Computed values

OH at the mono-H-terminated Si(110) surface, one H per topmost Si, coverage 0.80 per nm², intact; rev-vdW-DF2//r2SCAN+rVV10 (remark: not checked against measurements; a bond of the surface opens); adsorption energy E_ads (negative = exothermic): -2.34 eV
CH2CCHCCH on Mo(321); optB88-vdW//rev-vdW-DF2 (remark: the same calculation in rev-vdW-DF2 missed its lab check); E_ads (negative if bound): -5.68 eV; reaction energy of formation from gaseous CH4 and gaseous H2: 3.55 eV
EtOH adsorbed on β-Si3N4(0001) with 6.0 NH2 and 6.0 NH per nm², coverage 0.67 per nm², intact; CCSD(T)-corrected RPA+rSE//r2SCAN+rVV10 (remark: not checked against measurements); adsorption energy E_ads (negative = exothermic): -0.49 eV
EtCOOH adsorbed on α-quartz SiO2(0001) with 9.7 geminal silanols per nm², coverage 0.70 per nm², intact; ωB97M-V//r2SCAN+rVV10 (remark: the same calculation in r2SCAN+rVV10 missed its lab check); adsorption energy E_ads (negative = exothermic): -0.70 eV